r²SCAN+rVV10 run on 6.25 cat.% La-doped tetragonal (P42/nmc) HfO2 with charge-compensating vacancies on 1.56% of the oxygen sites and the dopants filling consecutive cation planes perpendicular to the c axis of the polar phase, supercell of Hf30La2O63, σij = 0 for all components (remark: the tetragonal cell is distorted, and is tetragonal only on average) finished: Q_Bader(La), mean = 2.16 e, Q_Bader(Hf), mean = 2.73 e, Q_Bader(O), mean = -1.37 e
rev-vdW-DF2//r²SCAN+rVV10 run on fluorinated (10-10)-oriented wurtzite ZnO, fluorine areal density 11.9×10¹⁴ cm⁻², etch step *ZnF2 + HF(g) → *ZnF2-F + H (on 1 O) (HF splitting its H-F bond), cell area 1.34 nm² (remark: not checked against measurements; an adsorbed atom ends beneath the surface; other bonds change too; the surface is metastable, as it has a lower form) finished: energy of the lowest-lying product found for the same dissociation relative to the separated reactants (connectivity may differ from that written) = -0.81 eV
r²SCAN on r²SCAN+rVV10 geometries run on bare Ru(0001), surface Ru atom (bonded to 9 Ru, and to O of the adsorbate; 0.1 Å above the adsorbate-free surface's top heavy atom) beside the adsorbed product of the step MoOCl4 → MoOCl3* + Cl*, coverage 0.99 per nm² (remark: the product may have lower forms) finished: Q_Bader of Ru (ground state) = 0.17 e, final-state partial charge on Ru from Bader analysis, including the charge of the core hole = -0.13 e
r²SCAN+rVV10 run on (101)-oriented alpha-cristobalite SiO2 with 4.9 Q3 Si-OH surface sites per nm², gain peak (mostly the O-H stretch of hydrogen-bonded OH bonded to Si; the lower in wavenumber of 2 such) in the infrared difference spectrum (after less before, reacting groups only, field normal to the surface, 20 cm-1 line width) of the step O-H* + Mo(NtBu)2(NMe2)2 → O-Mo(NtBu)2(NMe2)* + HNMe2, simulation cell of 1.6 nm² (remark: such values missed their lab check in r2SCAN+rVV10; the product may have lower forms) finished: harmonic frequency ω = 3055 cm⁻¹
harmonic transition-state theory on rev-vdW-DF2 run on surface reaction Si3H8(ads) + I(ads) → SiH3SiH2SiH2(ads) + HI(ads) on Si-terminated TiSi(210) (lattice parameters b < c < a) (remark: this method missed its lab check on barriers; an adsorbate has partly split) finished: 200 °C forward rate constant per site at unit coverages, log10(k/s⁻¹) = 1.1, 300 °C forward rate constant per site at unit coverages, log10(k/s⁻¹) = 3.2, 400 °C forward rate constant per site at unit coverages, log10(k/s⁻¹) = 4.7, log10(k_rev/s⁻¹) at 300 °C, per site at unit coverages = 10.1
transition-state theory on rev-vdW-DF2//r²SCAN+rVV10 run on bare W(110) surface, reaction Hf(MeCp)2Me(OMe) → Hf(MeCp)2(OMe)* + Me* (Hf(MeCp)2Me(OMe) = methoxo(methyl)bis(methylcyclopentadienyl)hafnium) at a full inhibitor layer of pyridine (bound by pyridine → C5H4N* + ½ H2; 4.7 per nm²), 1.48 nm² periodic slab, gas held at 10 Pa (remark: not checked against measurements; from a constrained structure, not a true saddle; the final products' energy is unknown; with estimated vibrations) finished: log10(r_net / s⁻¹) per site at 150 °C, competing reactions neglected = -54.2, log10(r_net / s⁻¹) per site at 250 °C, competing reactions neglected = -44.8, log10(r_net / s⁻¹) per site at 350 °C, competing reactions neglected = -38.4
r2SCAN run on amorphous 4:1:1 indium-gallium-zinc oxide, O atom (bonded to 4 In; 3.00 Å from the defect) at interstitial H (charge -1; as a hydroxyl; nearest metals In at 2.5 Å, Zn at 2.6 Å, In at 2.7 Å, In at 2.7 Å and In at 3.0 Å) (remark: not checked against measurements; a learned potential made the glass; it may ionize in a larger cell; metals trap two of the electrons, and in HSE06 such forms are almost never as stable as charge +1; without the cell's charged background, about 0.2 eV higher per unit of positive charge; with the core hole its sign may differ) finished: initial-state O 1s binding energy relative to the average for oxygen in the defect-free film = 0.15 eV, defect-induced initial-state shift in the O 1s binding energy of the same atom = -0.04 eV
r²SCAN-D4/SMD//B3LYP-D4 with no outer waters run on the aqueous conversion of [Bi(C2H3N3)(OH)(H2O)4]²⁺ (pentagonal pyramidal, singlet, ligand bound by 1 ring N, protonated at ring N) to [Bi(C2H3N3)(OH)(H2O)5]²⁺ (pentagonal bipyramidal, singlet, ligand bound by 1 ring N, protonated at ring N), balanced by liquid water; ligand, in any protonation state: 1,2,4-triazole (remark: not checked against measurements) finished: standard Gibbs free energy change at 25 °C = 16.1 kJ/mol